{"formula": "iron trialuminide", "sg": "No. 136", "case": "T/K = 600", "xc": "DFT-r2SCAN", "size of cubic forces relative to harmonic forces in per cent for classical thermal motion": 18, "four-phonon percentage of the total scattering rate of heat-carrying phonons": 9, "coherences' conductivity κC as a percentage of total lattice thermal conductivity": 12}
{"formula": "cadmium(II) sulfide", "sg": "No. 160", "xc": "r²SCAN+rVV10", "phonon cut-off frequency ν_max [cm-1]": 301, "mean phonon frequency [cm-1]": 175, "Debye characteristic temperature from the first moment of the phonon spectrum [K]": 335, "maximum phonon gap width Δω_max [cm-1]": 86, "E_ZPE [meV per atom]": 32.5, "cv at 298 K [J/g·K]": 0.320, "experiment": "CdS (wurtzite, P63mc): Debye temperature 220 K"}
{"formula": "Sr5Mo2N7", "sg": "No. 2", "xc": "DFT-r2SCAN", "remark": "without LO-TO splitting", "highest-frequency Γ mode without LO–TO splitting [cm-1]": 869}
{"formula": "CsCuO2", "sg": "No. 63", "case": "T/K = 300", "xc": "DFT-r2SCAN", "frequency ω at which the normalized cumulative κL of 100 nm grains reaches 50% [cm-1]": 199, "frequency ω at which the normalized cumulative κL of 100 nm grains reaches 90% [cm-1]": 335}